Calculated properties

* monoclinic P21/c Hf$_{0.5}$Zr$_{0.5}$O$_2$ with 18.8% cation-site Ga doping and 4.69% of O sites vacant for charge compensation, stress-free, one quasi-random Hf13Zr13Ga6O61 cell: DFT-HSE06 (remark: the cell is held, and may deform if free) mean static k value at fixed strain 17.2, ε$_{min}$^S (static, smallest principal value) 15.7, intermediate principal value of the clamped static dielectric tensor 17.7, ε$_{max}$^S (static, largest principal value) 18.3
* Ge-doped tetragonal Hf$_{0.5}$Zr$_{0.5}$O$_2$ (P42/nmc) with 6.25% of the cation sites substituted, clamped to the polar phase's (001) plane at 0% biaxial strain, in its own lowest orientation, one quasi-random Hf15Zr15Ge2O64 cell: DFT-PBEsol (remark: the same calculation in r2SCAN+rVV10 missed its lab check; the tetragonal cell is distorted, and is tetragonal only on average; functionals disagree widely) mean static k value at fixed strain 37.9, static relative permittivity perpendicular to the film plane, strain held fixed, 4-fold axis lying in the plane 44.2, ε$_{min}$^S (static, smallest principal value) 19.6, intermediate principal value of the clamped static dielectric tensor 37.9, ε$_{max}$^S (static, largest principal value) 56.2